Computed values

formula	space group	method	birefringence	refractive index
Al7O23P5	#1	r2SCAN, of the electrons alone, at long wavelengths	0.012	1.505
Ge2O3	#167	HSE06, of the electrons alone, at long wavelengths	0.170	1.767